the reactant complex of the gas-phase protolysis MoO2F2 + (CH3)2NNH2 → MoO2(CH3N(CH3)NH)F + HF (singlet) was studied in r2SCAN-D4//ωB97X-D3(BJ) (remark: not checked against measurements), where its enthalpy relative to the separated reactants at 298 K equals -104.9 kJ/mol. An O atom (bonded to 3 In and 1 Zn; 3.66 Å from the defect) at an O vacancy (charge 0; the missing O was bonded to 1 In, 1 Ga and 2 Zn; nearest metals Ga at 1.4 Å, Zn at 1.6 Å, Zn at 1.7 Å, In at 2.7 Å and Zn at 3.3 Å) in a-InGaZnO (In:Ga:Zn = 5:1:6) was studied in r²SCAN (remark: not checked against measurements; a learned potential made the glass; with the core hole its sign may differ), where its initial-state ΔBE(O 1s) vs. the O mean in the defect-free film equals -0.11 eV and its change in the atom's initial-state O 1s binding energy on introducing the defect equals 0.04 eV.